| Crystal | Symmetry | System | Theory | Remark | Work function [eV] | expt. |
|---|---|---|---|---|---|---|
| Al5Ni | - | (110) surface slab, thickness ≈ 8 Å, Co substituted for the outermost Al | HSE06 | doubtful | 4.10 | - |
| Ge6MoNb2(001) | C222 | film thickness 20.1 Å | PBEsol | - | 4.15 | - |
| BaGaPd(110) | P2_13 | film thickness 9.6 Å | PBEsol | - | 2.38 | - |
| CoSi2Zr2(010) | C2/m | film thickness 7.7 Å | HSE06 | - | 4.20 | - |
| CoGaMnPt(110) | F-43m | film thickness 6.3 Å | PBEsol | - | 4.79 | - |
| As4NiPdSr2(110) | Amm2 | film thickness 7.8 Å | PBEsol | - | 3.73 | - |
| AlB2-type scandium diboride(10-11) | - | film thickness 17.1 Å | HSE06 | - | 3.80 | ScB2 (P6/mmm): work function 2.9 eV (Richardson constant 4.6, thermionic emission) |
| HfZrS2Te2 | C2/m | sheet, 3 layers | r²SCAN+SOC | - | 5.05 | - |